Simulation summary

Sc2Cr4Al3C3 (C2/c) was studied in DFT-r2SCAN, where its Sc 3d contribution to N(EF) in states per eV per Sc atom equals 0.26, its Cr 3d contribution to N(EF) in states per eV per Cr atom equals 0.56, its Al 3p contribution to N(EF) in states per eV per Al atom equals 0.13 and its C 2p contribution to N(EF) in states per eV per C atom equals 0.10.

Ac3BiSn4O14 (R-3m) was studied in DFT-r2SCAN, where its mean Bader basin volume V_Bader of Bi equals 18.2 Å^3, its mean Bader basin volume V_Bader of Ac equals 20.7 Å^3, its mean Bader basin volume V_Bader of Sn equals 10.4 Å^3 and its mean Bader basin volume V_Bader of O equals 14.1 Å^3.